PET-MAD-S 1.6 (machine-learned potential) gives monoclinic BeCdHgS₃ (Cm) a softest optical mode frequency at q = 0 (negative if unstable) of 36.35 cm^-1.

DFT (r2SCAN) predicts that Bi4Ti3O12 (I4/mmm) (at 2.5 GPa) has a median optical excitation energy of 6.107 eV.

DFT-PBEsol predicts that monoclinic Co₂CuIn₄ (C2/m) has an average volume per atom of 17.4 Å^3/atom.

WC gives tetragonal Rb₃TcO₄ (I4̄2m) (-1% axial strain in the [100] direction) an effective mass of electrons of 1.45 m_e.

DFT-PBEsol gives cubic NbCu₇ (Fm3̄m) a net spin moment of 0.20 μB/atom.

DFT (LDA) predicts that monoclinic molybdenum pentafluoride (C2/m) has a calculated E_g of 0.00 eV.

DFT-PBEsol predicts that cubic gallium nitride (+1.6% strain along [110], no Poisson relaxation) has a m_h* (harmonic average over directions) of 0.352 m_e, a strain energy per atom of 3.184 meV per atom and a σ (uniaxial, tension positive) of 5.527 GPa. When unstrained GaN (P63mc) is measured, the hole mass is 0.6 m_e (density-of-states).

MGGAC gives monoclinic Na₂GeN₂ (C2/m) an effective mass of electrons of 0.34 m_e.

BEEF-vdW predicts that tetragonal Ba₂IrO₄ (I4/mmm) has an average volume per atom of 16.0 Å^3/atom.

DFT-PBEsol predicts that orthorhombic TaCu₃Al (Cmcm) (remark: without LO-TO splitting) has a highest phonon wavenumber at q = 0 (without LO–TO splitting) of 297 cm^-1.

r²SCAN+rVV10 gives Pb4Sb6S13 (P1) (at 1.5 GPa) a unit cell dimension a of 3.959 Å, a cell parameter along the b axis of 16.26 Å, a c of 17.25 Å, a theoretical density of 5.975 g cm⁻³, a mean distance to the closest neighbouring atom of 2.561 Å and a minimum first-shell coordination distance d_min of Sb of 2.421 Å. In experiments on Pb4Sb6S13 (robinsonite, triclinic, P-1) at ambient pressure, the density is 5.63 g/cm³ (direct density measurement).

PET-MAD-S 1.6 (machine-learned potential) predicts that orthorhombic MgHg₂Zn₃S₆ (Pmm2) (external pressure of 2 GPa) has an average volume per atom of 21.5 Å^3/atom.

DFT (r2SCAN) predicts that trigonal NbTi₂O₆ (P3̄1m) has a N(E) within ~0.2 eV of E_F of 0.505 states/eV per atom, a spin polarization ratio near the Fermi energy of 79.03 % and a maximum site-projected spin moment of 0.325 μ_B.

DFT (r2SCAN) predicts that Zr2VSb (P4/mmm) (on the lattice of Zr2NbSb) has a N(E) within ~0.2 eV of E_F of 0.749 states/eV per atom and an average electron speed at the Fermi level of 3.228 10⁵ m/s.

PET-MAD-S 1.6 (machine-learned potential) gives rhombohedral Ti₂V₂C₃N (R3̄m) an E_form of -1.08 eV per atom.

DFT (r2SCAN) predicts that tetragonal FeCo₂Ni₉ (P4/mmm) (external pressure of 2 GPa) has a net spin moment of 1.14 μB/atom.